Simulation summary

formula & symmetry & system & method & remark & result \\
\hline
wurtzite GaN & P63mc & Mg on Ga's site next to interstitial F, charge 0, atom: F with 1 N at 1.51 Å and 1 Mg at 1.86 Å, part of the defect & HSE06 ΔSCF on r2SCAN geometries & such values missed their lab check, which had only other elements & core-level F 1s binding-energy shift (relative to F on N's site at charge +2) -0.58 eV \\
aminated monoclinic HfO2(001) slab with 3.8 NH2 and 3.8 OH per nm², both in bridge sites & - & F atom (in C4F5; bonded to C; F-C 1.33 Å; one of 4 alike) of reacted hexafluorobutadiene (split into C4F5 (on O) and F (on Hf)), at a coverage of 0.95/nm² & r2SCAN ΔSCF on r2SCAN+rVV10 geometries & not checked against measurements; the surface is metastable, as it has a lower form; other products may be lower & core-level F 1s binding-energy shift (relative to F bonded to C in gaseous C4F6, F-C 1.31 Å) -2.39 eV; initial-state part of the F 1s shift (relative to F bonded to C in gaseous C4F6, F-C 1.31 Å) -1.14 eV; final-state (screening) part of the F 1s shift (relative to F bonded to C in gaseous C4F6, F-C 1.31 Å) -1.25 eV \\
Si0.5Ge0.5(100), with OH on each dimer's Si and H on its Ge, on alternate sides of the row & - & F atom (in C4F6; bonded to C; F-C 1.31 Å; one of 3 alike) of reacted hexafluorobutadiene (inserted into a surface Ge-Si bond), coverage 0.82 per nm² & r2SCAN ΔSCF on r2SCAN+rVV10 geometries & not checked against measurements; one random arrangement of the alloy; other products may be lower; less sure, as electrons probably drifted into a level that the hole pulls down & core-level F 1s binding-energy shift (relative to F bonded to C in gaseous C4F6, a mean over 6 such atoms) -1.40 eV; final-state (screening) part of the F 1s shift (relative to F bonded to C in gaseous C4F6, a mean over 6 such atoms) -1.27 eV \\
amorphous Al2O3 surface at a coverage of 7.2 F atoms per nm² & - & F atom (in CF; bonded to C) of reacted CF2 (split into CF (on Al and O) and F (on Al)), at a coverage of 0.90/nm² & r2SCAN ΔSCF on r2SCAN+rVV10 geometries & not checked against measurements; one small patch, and a learned potential made the glass; the surface is metastable, as it has a lower form; other products may be lower & core-level F 1s binding-energy shift (relative to F bonded to C in gaseous CF2) -1.59 eV; initial-state part of the F 1s shift (relative to F bonded to C in gaseous CF2) 0.08 eV; final-state (screening) part of the F 1s shift (relative to F bonded to C in gaseous CF2) -1.67 eV \\
bare Pt(111) surface & - & F atom (in ClF; bonded to Cl) of reacted ClF3 (split into ClF (on Pt) and 2 × F (on Pt)), at a coverage of 0.94/nm² & PBEsol ΔSCF on r2SCAN+rVV10 geometries & not checked against measurements; other products may be lower & core-level F 1s binding-energy shift (relative to F bonded to Cl in gaseous ClF3, a mean over 3 such atoms, after adding the adsorbate-free surface's work function) -4.18 eV \\
β-Si3N4(0001) (6.0 NH2/nm², 6.0 NH/nm²) & - & F atom (no bond to the surface; accepting 3 H bonds from N) of reacted ClF3 (split into ClF2 (with no bond to the surface) and F (on N)), at a coverage of 0.67/nm² & HSE06 ΔSCF on r2SCAN+rVV10 geometries & not checked against measurements; other products may be lower & core-level F 1s binding-energy shift (relative to F bonded to Cl in gaseous ClF3, a mean over 3 such atoms) -5.77 eV \\
germanium & - & fluorine–vacancy complex (F_i–v_Ge), at the measured lattice, charge -3, atom: F with 1 Ge at 1.79 Å, part of the defect & r2SCAN ΔSCF & such values missed their lab check, which had only other elements; one k-point can split like atoms by about 0.3 eV & core-level F 1s binding-energy shift (relative to interstitial F at charge -1) 1.53 eV; initial-state part of the F 1s shift (relative to interstitial F at charge -1) 1.19 eV; final-state (screening) part of the F 1s shift (relative to interstitial F at charge -1) 0.34 eV \\
bare W(110) & - & F atom (bonded to 2 W of the surface; one of 2 alike) of the adsorbed product of the step WF5* → WF4* + F* (earlier: WF6 dissociates at its bond to F), coverage 0.88 per nm² & RPBE ΔSCF on r2SCAN+rVV10 geometries & not checked against measurements; the product may have lower forms & core-level F 1s binding-energy shift (relative to F bonded to W in gaseous WF6, after adding the adsorbate-free surface's work function) -3.99 eV \\